Calculated properties

With r2SCAN meta-GGA, we obtain for Pd₁₇Se₂ in Amm2 a theoretical band-gap energy of 0.00 eV.